Calculated properties

According to SOGGA, La substituting for Ba (10-fold site) in BaIrO3 in C2/c (1 in 6) (remark: doubtful: it includes the strain energy of another functional's geometry) has an energy of substitution of -1.6 eV.

According to MS-B86bl, a substitutional Pb impurity at the Sb site (PbSb) in PdSbF6 in Fm-3m, #225 (1 in every 4 substituted) (remark: doubtful: it includes the strain energy of another functional's geometry) has an energy of substitution of -0.5 eV.

At the SOGGA level, Sn substituting for Ti (3-fold site) in Ti8C5 in R-3m (1 in 16) (remark: doubtful: it includes the strain energy of another functional's geometry) shows an energy of substitution of 1.9 eV.

According to GAM, a substitutional Nb impurity at the Hf site (NbHf) in Ti5HfN5 in C2/m, #12 (1 in every 4 substituted) (remark: doubtful: it includes the strain energy of another functional's geometry) has an energy of substitution of 1.3 eV.